First-principles data

## solid Cu(C7H10)(tfac) (C7H10 has SMILES C=C(C)C#CCC), molecular crystal, SG P-1, 2 f.u./primitive cell
r2SCAN-D4//rev-vdW-DF2 results
remark: the same calculation in rev-vdW-DF2 missed its lab check on differences between like compounds
electronic energy change on sublimation (no vibrational terms): 117.0 kJ/mol
heat of sublimation at 298 K: 112.3 kJ/mol
D4 vdW part of the vibrationless sublimation energy: 65.3 kJ/mol